{"compound": "rock-salt MgO", "measured": "band gap = 7.7 eV (direct, optical)", "method": "GW (G₀W₀@r2SCAN)", "calculated E_g (direct) [eV]": 8.12, "quasiparticle renormalization factor Z at the VBM": 0.81, "CBM quasiparticle weight Z": 0.86}
{"compound": "Fe₂Ti₃V(PO₄)₆", "space_group": "P1, no. 1", "method": "hybrid DFT (HSE06)", "calculated E_g (direct) [eV]": 1.58}